First-principles data

DFT-r2SCAN gives CrGe (space group #198) a crystal density of 7.06 g/cc, a signed distance to the hull of all other phases (positive above) of 69 meV atom⁻¹, an E_coh of 3.62 eV atom⁻¹ and a DOS(EF) of 0.36 per eV per atom.